With r2SCAN, we obtain for KAcTiO4 (space group P4/nmm) a DOS effective mass md* of the conduction band of 2.4 mₑ, an effective density of states in the conduction band at 300 K of 9.2e+19 cm⁻³, a splitting between the lowest and second-lowest conduction bands of 0.00 eV, a mh* of 7.5 mₑ, a hole density-of-states effective mass of 16 mₑ and an effective valence band density of states (300 K) of 1.6e+21 cm⁻³.
Calculations on K2Cr2GeSe6 (space group C2/m) with r²SCAN+rVV10 yield a DOS effective mass md* of the conduction band of 3.0 mₑ, an effective density of states in the conduction band at 300 K of 1.3e+20 cm⁻³, an energy difference from the first conduction band to the next with the same spin of 0.05 eV, a mh* of 0.85 mₑ, a hole density-of-states effective mass of 2.2 mₑ and an effective valence band density of states (300 K) of 8.2e+19 cm⁻³.
With r²SCAN+rVV10, we obtain for C10H12ClN3O3S (space group Cc) a DOS effective mass md* of the conduction band of 8.9 mₑ, an effective density of states in the conduction band at 300 K of 6.6e+20 cm⁻³, a splitting between the lowest and second-lowest conduction bands of 0.00 eV, a mh* of 5.5 mₑ, a hole density-of-states effective mass of 5.3 mₑ and an effective valence band density of states (300 K) of 3.1e+20 cm⁻³.
Calculations on Li3YNp2Se6 (space group C2/m) with r2SCAN yield a DOS effective mass md* of the conduction band of 0.64 mₑ, an effective density of states in the conduction band at 300 K of 1.3e+19 cm⁻³, an energy difference from the first conduction band to the next with the same spin of 0.47 eV, an energy distance to the bottom of the conduction band of opposite spin of 0.41 eV, a mh* of 0.93 mₑ and a hole density-of-states effective mass of 1.8 mₑ.
Calculations on C26H28N4O10 (space group P-1) with r²SCAN+rVV10 yield a DOS effective mass md* of the conduction band of 5.8 mₑ, an effective density of states in the conduction band at 300 K of 3.5e+20 cm⁻³, a splitting between the lowest and second-lowest conduction bands of 1.63 eV, a mh* of 9.6 mₑ, a hole density-of-states effective mass of 8.0 mₑ and an effective valence band density of states (300 K) of 5.6e+20 cm⁻³.
With r2SCAN, we obtain for Na2PuAlH8 (space group P2/m) a DOS effective mass md* of the conduction band of 0.98 mₑ, an effective density of states in the conduction band at 300 K of 2.4e+19 cm⁻³, an energy difference from the first conduction band to the next with the same spin of 0.22 eV, a mh* of 2.5 mₑ, a hole density-of-states effective mass of 5.5 mₑ and an effective valence band density of states (300 K) of 3.2e+20 cm⁻³.
Calculations on Rb2CrSnCl6 (space group C2/m) with r²SCAN+U+rVV10 yield a DOS effective mass md* of the conduction band of 8.0 mₑ, an effective density of states in the conduction band at 300 K of 5.7e+20 cm⁻³, an energy difference from the first conduction band to the next with the same spin of 1.23 eV, a mh* of 1.8 mₑ, a hole density-of-states effective mass of 1.7 mₑ and an effective valence band density of states (300 K) of 5.7e+19 cm⁻³.
With r²SCAN+U, we obtain for Li2VF5 (space group C2/c) a DOS effective mass md* of the conduction band of 36 mₑ, an effective density of states in the conduction band at 300 K of 5.4e+21 cm⁻³, an energy difference from the first conduction band to the next with the same spin of 1.21 eV, a hole density-of-states effective mass of 28 mₑ, an effective valence band density of states (300 K) of 3.7e+21 cm⁻³ and an energy separation to the next valence band of the same spin of 0.07 eV.
Calculations on Cs2Mg3VF12 (space group C2/m) with r²SCAN+U yield a DOS effective mass md* of the conduction band of 22 mₑ, an effective density of states in the conduction band at 300 K of 2.6e+21 cm⁻³, an energy difference from the first conduction band to the next with the same spin of 0.00 eV, an energy distance to the bottom of the conduction band of opposite spin of 0.74 eV, a hole density-of-states effective mass of 22 mₑ and an effective valence band density of states (300 K) of 2.6e+21 cm⁻³.
With r2SCAN, we obtain for Ag3PO4 (space group C2/c) a DOS effective mass md* of the conduction band of 0.62 mₑ, an effective density of states in the conduction band at 300 K of 1.2e+19 cm⁻³, a splitting between the lowest and second-lowest conduction bands of 1.87 eV, a mh* of 1.7 mₑ, a hole density-of-states effective mass of 2.7 mₑ and an effective valence band density of states (300 K) of 1.1e+20 cm⁻³.
With r²SCAN+rVV10, we obtain for C14H10N2O6V (space group P-1) a DOS effective mass md* of the conduction band of 6.5 mₑ, an effective density of states in the conduction band at 300 K of 4.2e+20 cm⁻³, an energy difference from the first conduction band to the next with the same spin of 0.00 eV, an energy distance to the bottom of the conduction band of opposite spin of 0.14 eV, a mh* of 45 mₑ and a hole density-of-states effective mass of 8.7 mₑ.
Calculations on CsRbSnSe2S (space group C2/m) with r²SCAN+rVV10 yield a DOS effective mass md* of the conduction band of 0.47 mₑ, an effective density of states in the conduction band at 300 K of 8.1e+18 cm⁻³, a splitting between the lowest and second-lowest conduction bands of 0.25 eV, a mh* of 2.0 mₑ, a hole density-of-states effective mass of 3.6 mₑ and an effective valence band density of states (300 K) of 1.7e+20 cm⁻³.
With r2SCAN, we obtain for Cs3SrCu2(SCN)7 (space group I-42m) a DOS effective mass md* of the conduction band of 3.7 mₑ, an effective density of states in the conduction band at 300 K of 1.8e+20 cm⁻³, a splitting between the lowest and second-lowest conduction bands of 0.09 eV, a mh* of 12 mₑ, a hole density-of-states effective mass of 11 mₑ and an effective valence band density of states (300 K) of 9.4e+20 cm⁻³.
Calculations on C12H10CdCl2N6S2 (space group P2/c) with r²SCAN+rVV10 yield a DOS effective mass md* of the conduction band of 3.1 mₑ, an effective density of states in the conduction band at 300 K of 1.4e+20 cm⁻³, a splitting between the lowest and second-lowest conduction bands of 0.03 eV, a mh* of 6.7 mₑ, a hole density-of-states effective mass of 8.1 mₑ and an effective valence band density of states (300 K) of 5.8e+20 cm⁻³.
Calculations on C10H10CuN2O6P2 (space group P-1) with r²SCAN+rVV10 yield a DOS effective mass md* of the conduction band of 7.4 mₑ, an effective density of states in the conduction band at 300 K of 5.1e+20 cm⁻³, an energy difference from the first conduction band to the next with the same spin of 0.01 eV, an energy distance to the bottom of the conduction band of opposite spin of 1.18 eV, a mh* of 17 mₑ and a hole density-of-states effective mass of 6.7 mₑ.
With r²SCAN+rVV10, we obtain for C12H28N6NiO6 (space group P-1) a DOS effective mass md* of the conduction band of 6.7 mₑ, an effective density of states in the conduction band at 300 K of 4.4e+20 cm⁻³, an energy difference from the first conduction band to the next with the same spin of 0.06 eV, an energy distance to the bottom of the conduction band of opposite spin of 0.03 eV, a mh* of 4.8 mₑ and a hole density-of-states effective mass of 3.4 mₑ.
With r²SCAN+rVV10, we obtain for C13H8Cl4N2 (space group P-1) a DOS effective mass md* of the conduction band of 4.5 mₑ, an effective density of states in the conduction band at 300 K of 2.4e+20 cm⁻³, a splitting between the lowest and second-lowest conduction bands of 0.08 eV, a mh* of 4.1 mₑ, a hole density-of-states effective mass of 4.6 mₑ and an effective valence band density of states (300 K) of 2.5e+20 cm⁻³.
With r²SCAN+rVV10, we obtain for C13H13ClN2O2 (space group P21) a DOS effective mass md* of the conduction band of 6.0 mₑ, an effective density of states in the conduction band at 300 K of 3.7e+20 cm⁻³, a splitting between the lowest and second-lowest conduction bands of 0.01 eV, a mh* of 14 mₑ, a hole density-of-states effective mass of 7.9 mₑ and an effective valence band density of states (300 K) of 5.5e+20 cm⁻³.
Calculations on Ag3CrO4F (space group P-43m) with r2SCAN yield a DOS effective mass md* of the conduction band of 4.3 mₑ, an effective density of states in the conduction band at 300 K of 2.2e+20 cm⁻³, a splitting between the lowest and second-lowest conduction bands of 0.00 eV, a mh* of 1.4 mₑ, a hole density-of-states effective mass of 3.1 mₑ and an effective valence band density of states (300 K) of 1.4e+20 cm⁻³.
Calculations on Sr3AgBiO6 (space group R-3c) with r2SCAN yield a DOS effective mass md* of the conduction band of 0.43 mₑ, an effective density of states in the conduction band at 300 K of 7.2e+18 cm⁻³, a splitting between the lowest and second-lowest conduction bands of 0.94 eV, a mh* of 5.3 mₑ, a hole density-of-states effective mass of 13 mₑ and an effective valence band density of states (300 K) of 1.1e+21 cm⁻³.
With r²SCAN+U, we obtain for AcMo(PO4)2 (space group P-3) a DOS effective mass md* of the conduction band of 9.0 mₑ, an effective density of states in the conduction band at 300 K of 6.8e+20 cm⁻³, an energy difference from the first conduction band to the next with the same spin of 0.04 eV, an energy distance to the bottom of the conduction band of opposite spin of 0.32 eV, a mh* of 4.4 mₑ and a hole density-of-states effective mass of 5.7 mₑ.
Calculations on CsRbLiI3 (space group Cmcm) with r²SCAN+rVV10 yield a DOS effective mass md* of the conduction band of 0.34 mₑ, an effective density of states in the conduction band at 300 K of 4.9e+18 cm⁻³, a splitting between the lowest and second-lowest conduction bands of 0.23 eV, a mh* of 1.2 mₑ, a hole density-of-states effective mass of 4.1 mₑ and an effective valence band density of states (300 K) of 2.1e+20 cm⁻³.
With r2SCAN, we obtain for MgPtF6 (space group R-3) a DOS effective mass md* of the conduction band of 11 mₑ, an effective density of states in the conduction band at 300 K of 9.4e+20 cm⁻³, a splitting between the lowest and second-lowest conduction bands of 0.12 eV, a mh* of 5.3 mₑ, a hole density-of-states effective mass of 12 mₑ and an effective valence band density of states (300 K) of 9.8e+20 cm⁻³.
Calculations on Na4CaU3N8 (space group R-3m) with r2SCAN yield a DOS effective mass md* of the conduction band of 6.7 mₑ, an effective density of states in the conduction band at 300 K of 4.3e+20 cm⁻³, a splitting between the lowest and second-lowest conduction bands of 0.17 eV, a mh* of 1.7 mₑ, a hole density-of-states effective mass of 6.5 mₑ and an effective valence band density of states (300 K) of 4.2e+20 cm⁻³.